Calculated properties

Q: What does HSE06 give for the P_i defect in baddeleyite-type HfO2 (net charge +3 e)?
A: The minimum principal value of the onsite force-constant tensor Φii of the phosphorus atom is 37.6 eV/Å², the intermediate principal value of the onsite force-constant tensor Φii of the phosphorus atom is 44.6 eV/Å² and the largest eigenvalue of the on-site force-constant matrix of P is 51.3 eV/Å².